Formula & System & Theory & Remark & Result \\
\hline
anatase titanium dioxide & (N_O + N_O) complex, charge +1, spin 1/2, about Cs symmetry, nucleus: Ti with 5 O at 1.93 to 2.01 Å and 1 N at 2.05 Å, 2.05 Å from the atom with the most spin & r²SCAN on HSE06 geometries & this charge is never the stable one & net spin on the atom (in its Voronoi cell) 0.141 electrons \\
amorphous In-Ga-Zn oxide (In:Ga:Zn = 2:1:3) & hydroxyl's O at interstitial H (charge +1) & r²SCAN with a full core hole & such values missed their lab check; a learned potential made the glass; some sites include a lasting rearrangement of the glass & scatter (1σ) of the centroid of the O K-edge absorption (over 29 sites) 0.26 eV; centroid of the O K-edge absorption (over 528 to 548 eV, with 1 eV broadening, calibrated to ZnO's measured peak, mean over the 8 sites where it's bonded to 2 In and 1 Zn) 539.18 eV; centroid of the O K-edge absorption (over 528 to 548 eV, with 1 eV broadening, calibrated to ZnO's measured peak, mean over the 3 sites where it's bonded to 3 In) 539.24 eV; centroid of the O K-edge absorption (over 528 to 548 eV, with 1 eV broadening, calibrated to ZnO's measured peak, mean over the 5 sites where it's bonded to 1 In, 1 Ga and 1 Zn) 539.43 eV; centroid of the O K-edge absorption (over 528 to 548 eV, with 1 eV broadening, calibrated to ZnO's measured peak, mean over the 5 sites where it's bonded to 1 In and 2 Zn) 539.51 eV; centroid of the O K-edge absorption (over 528 to 548 eV, with 1 eV broadening, calibrated to ZnO's measured peak, mean over the 5 sites where it's bonded to 3 Zn) 539.55 eV \\